Calculated properties

ScPt₇Ge₂ in I4/mmm by DFT (r2SCAN) → Sc 3d partial density of states at the Fermi level per eV per Sc atom 0.15, Pt 5d partial density of states at the Fermi level per eV per Pt atom 0.22, Ge 4s partial density of states at the Fermi level per eV per Ge atom 0.044, Ge 4p partial density of states at the Fermi level per eV per Ge atom 0.20